Calculated properties

tetragonal SrIr2Ge2 (I4/mmm, no. 139), (100) face, 8.4 Å slab by rVV10 (remark: doubtful) -> vacuum work function 4.1 eV
Ni3GeSi (P-6m2), (11-20) surface, 9.5 Å film by r2SCAN+rVV10 -> vacuum work function 5.1 eV
hexagonal TiGe2 (P6_222, no. 180), (11-20) face, 10.6 Å slab by GAM -> vacuum work function 3.8 eV
trigonal Ta3MoGa2C2 (P3m1, no. 156), (11-20) face, 6.2 Å slab by DFT (r2SCAN) -> vacuum work function 3.8 eV
trigonal TaMo5 (P-3m1, no. 164), (11-20) face, 4.5 Å slab by DFT (PBEsol) -> vacuum work function 4.5 eV
hexagonal BaCu2Si (P6_3/mmc, no. 194), (10-10) face, 10.7 Å slab by DFT (PBEsol) -> vacuum work function 3.0 eV
orthorhombic Zr3RhN (Cmcm, no. 63), (110) face, 9.4 Å slab by DFT (r2SCAN) -> vacuum work function 3.3 eV
hexagonal TiCu2 (P6_3/mmc, no. 194), (10-10) face, 8.3 Å slab by DFT (r2SCAN) -> vacuum work function 3.9 eV
Ti2PtAl3 (P63/mmc), (10-10) surface, 8.9 Å film by DFT (PBEsol) -> vacuum work function 4.0 eV
monoclinic TaW2S3Se3 (Cm, no. 8), ultrathin sheet, thickness of 2 layers by rVV10 (remark: doubtful) -> vacuum work function 5.3 eV
orthorhombic Ta5Cr (Cmmm, no. 65), (100) face, 9.2 Å slab by r2SCAN+rVV10 -> vacuum work function 4.9 eV
tetragonal TiRh5Zn2 (I4/mmm, no. 139), (100) face, 7.8 Å slab by DFT-LDA -> vacuum work function 4.8 eV
tetragonal NbSn2 (I4/mmm, no. 139), (100) face, 5.4 Å slab by AM05 -> vacuum work function 4.1 eV
monoclinic Ti2HfMoC4 (C2/m, no. 12), (010) face, 7.7 Å slab by DFT (PBEsol) -> vacuum work function 3.9 eV
tetragonal Sc2NiIn (P4/mmm, no. 123), (110) face, 4.5 Å slab by DFT (PBEsol) -> vacuum work function 3.6 eV
Sc5RhIn4 (P4/mmm), (110) surface, 8.9 Å film by DFT (PBEsol) -> vacuum work function 3.9 eV
orthorhombic Ru5AuGa6 (Immm, no. 71), (001) face, 19.1 Å slab by hybrid DFT (HSE06) -> vacuum work function 4.7 eV
tetragonal EuAu2Ge2 (I4/mmm, no. 139), (100) face, 8.8 Å slab by HISS -> vacuum work function 4.4 eV
Hf4ZnGa (P4/mcc), (101) surface, 8.1 Å film by DFT (r2SCAN) -> vacuum work function 3.7 eV
tetragonal Zr2ZnIn (I4/mmm, no. 139), (100) face, 10.8 Å slab by r2SCAN+SOC -> vacuum work function 3.9 eV
hexagonal Hf6PdGa2 (P-62m, no. 189), (10-10) face, 20.2 Å slab by DFT (r2SCAN) -> vacuum work function 4.1 eV
monoclinic Ba2Ca3Ag2 (C2/m, no. 12), (110) face, 4.2 Å slab by rev-vdW-DF2 -> vacuum work function 2.6 eV
tetragonal CaPtPdGa2 (P4/nmm, no. 129), (100) face, 6.1 Å slab by r2SCAN+SOC -> vacuum work function 3.8 eV
Mg3RhCu2In3 (P-62m), (10-10) surface, 19.7 Å film by hybrid DFT (HSE06) -> vacuum work function 4.1 eV